the reaction MoCp(CO)2(NO)* + O* → Mo(cyclo[CCHCHCHCH])(CO)2(NO)* + OH* on Mo(321) was studied in harmonic transition-state theory on rev-vdW-DF2 (remark: this method missed its lab check on barriers), where its log10 of the forward rate constant in site⁻¹ s⁻¹ at 200 °C and unit coverages equals -6.9, its log10 of the forward rate constant in site⁻¹ s⁻¹ at 300 °C and unit coverages equals -3.4, its log10 of the forward rate constant in site⁻¹ s⁻¹ at 400 °C and unit coverages equals -1.0 and its 300 °C reverse rate constant per site at unit coverages, log10(k/s⁻¹) equals -2.2.
Within harmonic transition-state theory on r2SCAN+rVV10//rev-vdW-DF2, RuO(CH3)F3* → RuOF3* + CH3* on Ru(0001) (remark: the same calculation in rev-vdW-DF2 missed its lab check on barriers; further bonds break past the saddle) is found to have a log10 of the forward rate coefficient in s⁻¹ at 200 °C of 7.6, a log10 of the forward rate coefficient in s⁻¹ at 300 °C of 8.7, a log10 of the forward rate coefficient in s⁻¹ at 400 °C of 9.5 and a 300 °C reverse rate constant per site at unit coverages, log10(k/s⁻¹) of 3.4.